Calculations on the reaction Ru(CH2C(CH)CH2)(CO)3* → Ru(CO)3* + CH2C(CH)CH2* on Al-terminated RuAl(100) with harmonic transition-state theory on optB88-vdW//rev-vdW-DF2 (remark: the same calculation in rev-vdW-DF2 missed its lab check on barriers) yield a log10 of the forward rate constant in s⁻¹ at 200 °C of 9.3, a log10 of the forward rate constant in s⁻¹ at 300 °C of 10.0, a log10 of the forward rate constant in s⁻¹ at 400 °C of 10.5 and a base-10 logarithm of the per-site reverse rate constant in s⁻¹ at 300 °C and unit coverages of 2.3.
With harmonic transition-state theory on rev-vdW-DF2, we obtain for Ta(CH3)3Cl2* → Ta(CH2)(CH3)2Cl2* + H* on the Si-terminated TaSi2(10-12) surface (remark: this method missed its lab check on barriers; the barrier may be too low, as DFT didn't follow the whole path) a log10 of the forward rate constant in s⁻¹ at 200 °C of 8.8, a log10 of the forward rate constant in s⁻¹ at 300 °C of 9.6, a log10 of the forward rate constant in s⁻¹ at 400 °C of 10.2, a base-10 logarithm of the per-site reverse rate constant in s⁻¹ at 300 °C and unit coverages of 2.6 and a log10 of the reactive sticking coefficient at 300 °C of -1.7.
With harmonic transition-state theory on r2SCAN+rVV10//rev-vdW-DF2, we obtain for *SiH2CH3 → *CH3 + *SiH2 on the Si-terminated (111) facet of C54-TiSi2 (remark: the same calculation in rev-vdW-DF2 missed its lab check on barriers) a log10 of the forward rate constant in s⁻¹ at 200 °C of 3.2, a log10 of the forward rate constant in s⁻¹ at 300 °C of 4.9, a log10 of the forward rate constant in s⁻¹ at 400 °C of 6.0 and a base-10 logarithm of the per-site reverse rate constant in s⁻¹ at 300 °C and unit coverages of 6.8.
Calculations on cyclo[C(CHC)CHCHCHCHCH]_ads → cyclo[C(CC)CHCHCHCHCH]_ads + H_ads at the molybdenum (111) surface with harmonic transition-state theory on r2SCAN+rVV10//rev-vdW-DF2 (remark: the same calculation in rev-vdW-DF2 missed its lab check on barriers) yield a log10 of the forward rate constant in s⁻¹ at 200 °C of 5.4, a log10 of the forward rate constant in s⁻¹ at 300 °C of 6.9, a log10 of the forward rate constant in s⁻¹ at 400 °C of 7.9 and a base-10 logarithm of the per-site reverse rate constant in s⁻¹ at 300 °C and unit coverages of 3.4.
Calculations on the elementary step Rh(CH2CHCH2)3* → Rh(CH2CHCH2)2* + CH2CHCH2* on Rh(111) at an O precoverage of 10.2 nm⁻² (slab cell with a surface area of 1.57 nm²) with harmonic transition-state theory on RPBE//rev-vdW-DF2 (remark: the path may rise further; only an estimate, as no saddle converged; may be too fast, as any rise to the separated fragments isn't counted; the reactant is unbound in this method, so this means little) yield a log10 of the forward rate constant in s⁻¹ at 200 °C of 11.4, a log10 of the forward rate constant in s⁻¹ at 300 °C of 11.5 and a log10 of the forward rate constant in s⁻¹ at 400 °C of 11.7.
With harmonic transition-state theory on r2SCAN+rVV10//rev-vdW-DF2, we obtain for the reaction N2* → 2 N* on Al/Co-terminated CoAl(110) (remark: the same calculation in rev-vdW-DF2 missed its lab check on barriers; the slab's lower magnetic state isn't used) a log10 of the forward rate constant in s⁻¹ at 200 °C of -11.2, a log10 of the forward rate constant in s⁻¹ at 300 °C of -7.1, a log10 of the forward rate constant in s⁻¹ at 400 °C of -4.3, a base-10 logarithm of the per-site reverse rate constant in s⁻¹ at 300 °C and unit coverages of -13.8 and a log10 of the reactive sticking coefficient at 300 °C of -13.8.
With harmonic transition-state theory on RPBE//rev-vdW-DF2, we obtain for SiHN(CH3)2* -> SiN(CH3)2* + H* on PtSi(011) with Si termination, in the b < a < c setting a log10 of the forward rate constant in s⁻¹ at 200 °C of 7.5, a log10 of the forward rate constant in s⁻¹ at 300 °C of 8.5, a log10 of the forward rate constant in s⁻¹ at 400 °C of 9.2 and a base-10 logarithm of the per-site reverse rate constant in s⁻¹ at 300 °C and unit coverages of 6.5.
With harmonic transition-state theory on rev-vdW-DF2, we obtain for the reaction MoCl4* + SiCl3* → MoCl3* + SiCl4* on Si-terminated hexagonal MoSi2(10-11) (remark: this method missed its lab check on barriers; the surface itself rearranges; only an estimate, as no saddle converged; further bonds break past the saddle) a log10(k_f/s⁻¹) at 200 °C, per site at unit coverages of 9.1, a log10(k_f/s⁻¹) at 300 °C, per site at unit coverages of 9.7, a log10(k_f/s⁻¹) at 400 °C, per site at unit coverages of 10.1 and a base-10 logarithm of the per-site reverse rate constant in s⁻¹ at 300 °C and unit coverages of 7.4.
With harmonic transition-state theory on r2SCAN+rVV10//rev-vdW-DF2, we obtain for the reaction Ta(NH2)Cl3* → TaCl3* + NH2* on N-terminated ε-TaN(10-11) (remark: the same calculation in rev-vdW-DF2 missed its lab check on barriers) a log10 of the forward rate constant in s⁻¹ at 200 °C of 7.8, a log10 of the forward rate constant in s⁻¹ at 300 °C of 8.8, a log10 of the forward rate constant in s⁻¹ at 400 °C of 9.4 and a base-10 logarithm of the per-site reverse rate constant in s⁻¹ at 300 °C and unit coverages of 4.4.
With harmonic transition-state theory on r2SCAN+rVV10//rev-vdW-DF2, we obtain for SiHI* → SiH* + I* on the Si-terminated tetragonal WSi2(112) surface (remark: the same calculation in rev-vdW-DF2 missed its lab check on barriers; no saddle was found on the path) a log10 of the forward rate constant in s⁻¹ at 200 °C of 11.3, a log10 of the forward rate constant in s⁻¹ at 300 °C of 11.7, a log10 of the forward rate constant in s⁻¹ at 400 °C of 12.0 and a base-10 logarithm of the per-site reverse rate constant in s⁻¹ at 300 °C and unit coverages of 8.5.
Calculations on the reaction Al(CH3)3F* → Al(CH3)3* + F* on Al/Ir-terminated IrAl(110) with harmonic transition-state theory on r2SCAN+rVV10//rev-vdW-DF2 (remark: the same calculation in rev-vdW-DF2 missed its lab check on barriers) yield a log10 of the forward rate constant in s⁻¹ at 200 °C of -5.5, a log10 of the forward rate constant in s⁻¹ at 300 °C of -2.2 and a log10 of the forward rate constant in s⁻¹ at 400 °C of 0.1.
With harmonic transition-state theory on rev-vdW-DF2, we obtain for the reaction Ni(EtCp)2* → Ni(EtCp)* + (EtCp)* on Ni/Si-terminated NiSi(111) (remark: this method missed its lab check on barriers; only an estimate, as no saddle converged) a log10 of the forward rate constant in s⁻¹ at 200 °C of 4.9, a log10 of the forward rate constant in s⁻¹ at 300 °C of 6.2, a log10 of the forward rate constant in s⁻¹ at 400 °C of 7.1, a base-10 logarithm of the per-site reverse rate constant in s⁻¹ at 300 °C and unit coverages of -18.1 and a log10 of the reactive sticking coefficient at 300 °C of 0.0.
Calculations on the NH3 + I → NH2 + HI reaction with all species adsorbed on Co/Si-terminated CoSi(100) with harmonic transition-state theory on optB88-vdW//rev-vdW-DF2 (remark: the same calculation in rev-vdW-DF2 missed its lab check on barriers) yield a log10(k_f/s⁻¹) at 200 °C, per site at unit coverages of -0.4, a log10(k_f/s⁻¹) at 300 °C, per site at unit coverages of 1.8, a log10(k_f/s⁻¹) at 400 °C, per site at unit coverages of 3.4 and a base-10 logarithm of the per-site reverse rate constant in s⁻¹ at 300 °C and unit coverages of 10.5.
Calculations on the reaction Al(CH3)3* + RuCl2(CO)3* → Al(CH3)3Cl* + RuCl(CO)3* on Ru(0001) with harmonic transition-state theory on RPBE//rev-vdW-DF2 (remark: only an estimate, as no saddle converged; further bonds break past the saddle) yield a log10(k_f/s⁻¹) at 200 °C, per site at unit coverages of 5.4, a log10(k_f/s⁻¹) at 300 °C, per site at unit coverages of 6.6 and a log10(k_f/s⁻¹) at 400 °C, per site at unit coverages of 7.4.
With harmonic transition-state theory on rev-vdW-DF2, we obtain for the dissociation step cyclo[C(CH2CH3)(SiH2)CHCHCHCH]_ads → CpEt_ads + SiH2_ads on the CoSi2(111) slab terminated by Si (remark: this method missed its lab check on barriers) a log10 of the forward rate constant in s⁻¹ at 200 °C of 8.4, a log10 of the forward rate constant in s⁻¹ at 300 °C of 9.2, a log10 of the forward rate constant in s⁻¹ at 400 °C of 9.8 and a base-10 logarithm of the per-site reverse rate constant in s⁻¹ at 300 °C and unit coverages of 4.9.
Calculations on the reaction CH2CN(CH2)CH2* → CH2CNCH2* + CH2* on Si-terminated NiSi2(111) with harmonic transition-state theory on r2SCAN+rVV10//rev-vdW-DF2 (remark: the same calculation in rev-vdW-DF2 missed its lab check on barriers) yield a log10 of the forward rate constant in s⁻¹ at 200 °C of -3.2, a log10 of the forward rate constant in s⁻¹ at 300 °C of -0.3, a log10 of the forward rate constant in s⁻¹ at 400 °C of 1.7 and a base-10 logarithm of the per-site reverse rate constant in s⁻¹ at 300 °C and unit coverages of 4.0.
Calculations on the reaction Ti(NH3)CpCl2* → Ti(NH2)CpCl2* + H* on N/Ti-terminated TiN(100) with harmonic transition-state theory on optB88-vdW//rev-vdW-DF2 (remark: the same calculation in rev-vdW-DF2 missed its lab check on barriers) yield a log10 of the forward rate constant in s⁻¹ at 200 °C of 3.8, a log10 of the forward rate constant in s⁻¹ at 300 °C of 5.2, a log10 of the forward rate constant in s⁻¹ at 400 °C of 6.2 and a base-10 logarithm of the per-site reverse rate constant in s⁻¹ at 300 °C and unit coverages of -0.7.
With harmonic transition-state theory on rev-vdW-DF2, we obtain for the reaction cyclo[C(CH2CH3)(O)CHCCHCH]* → CH3CH2C(O)CHCCHCH* on Ir(211) (remark: this method missed its lab check on barriers) a log10 of the forward rate constant in s⁻¹ at 200 °C of 5.2, a log10 of the forward rate constant in s⁻¹ at 300 °C of 6.7, a log10 of the forward rate constant in s⁻¹ at 400 °C of 7.7 and a log₁₀ of the backward rate constant k_b (s⁻¹) at 300 °C of -2.1.
With harmonic transition-state theory on optB88-vdW//rev-vdW-DF2, we obtain for the surface reaction AlHBr* → AlBr* + H* on the Al-terminated γ-TiAl(110) surface (remark: the same calculation in rev-vdW-DF2 missed its lab check on barriers; no saddle was found on the path) a log10 of the forward rate constant in s⁻¹ at 200 °C of 12.5, a log10 of the forward rate constant in s⁻¹ at 300 °C of 12.7, a log10 of the forward rate constant in s⁻¹ at 400 °C of 12.9 and a base-10 logarithm of the per-site reverse rate constant in s⁻¹ at 300 °C and unit coverages of 8.5.
With harmonic transition-state theory on RPBE//rev-vdW-DF2, we obtain for the loss of one O atom from adsorbed CH3O to the Co(0001) surface, leaving CH3* and O* a log10 of the forward rate constant in s⁻¹ at 200 °C of -1.7, a log10 of the forward rate constant in s⁻¹ at 300 °C of 0.9, a log10 of the forward rate constant in s⁻¹ at 400 °C of 2.8 and a base-10 logarithm of the per-site reverse rate constant in s⁻¹ at 300 °C and unit coverages of -1.8.
Calculations on the reaction CH3C(CH2)O* → CH3CO* + CH2* on Cu(111) with harmonic transition-state theory on RPBE//rev-vdW-DF2 yield a log10 of the forward rate constant in s⁻¹ at 200 °C of -3.3, a log10 of the forward rate constant in s⁻¹ at 300 °C of -0.4, a log10 of the forward rate constant in s⁻¹ at 400 °C of 1.6 and a base-10 logarithm of the per-site reverse rate constant in s⁻¹ at 300 °C and unit coverages of 9.7.
Calculations on scission of CH3CHNCH3* into CH3CNCH3* and H* on Si-terminated MnP-type RhSi(011) (cell axes ordered b < a < c) with harmonic transition-state theory on RPBE//rev-vdW-DF2 yield a log10 of the forward rate constant in s⁻¹ at 200 °C of 3.7, a log10 of the forward rate constant in s⁻¹ at 300 °C of 5.2, a log10 of the forward rate constant in s⁻¹ at 400 °C of 6.2, a base-10 logarithm of the per-site reverse rate constant in s⁻¹ at 300 °C and unit coverages of 5.6 and a log10 of the reactive sticking coefficient at 300 °C of -7.1.
With harmonic transition-state theory on rev-vdW-DF2, we obtain for N(CH3)3 loss from AlH3(N(CH3)3)* to give AlH3* + N(CH3)3* on Al3Ti(110) (Al-terminated) (remark: this method missed its lab check on barriers) a log10 of the forward rate constant in s⁻¹ at 200 °C of 7.4, a log10 of the forward rate constant in s⁻¹ at 300 °C of 8.5, a log10 of the forward rate constant in s⁻¹ at 400 °C of 9.2, a base-10 logarithm of the per-site reverse rate constant in s⁻¹ at 300 °C and unit coverages of 6.9 and a log10 of the reactive sticking coefficient at 300 °C of 0.0.
With harmonic transition-state theory on rev-vdW-DF2, we obtain for the surface reaction HfNBr(ads) → HfN(ads) + Br(ads) on HfN(100) with mixed Hf/N termination (remark: this method missed its lab check on barriers; the program warned about an electronic state) a log10 of the forward rate constant in s⁻¹ at 200 °C of 6.8, a log10 of the forward rate constant in s⁻¹ at 300 °C of 7.8, a log10 of the forward rate constant in s⁻¹ at 400 °C of 8.5 and a base-10 logarithm of the per-site reverse rate constant in s⁻¹ at 300 °C and unit coverages of 10.7.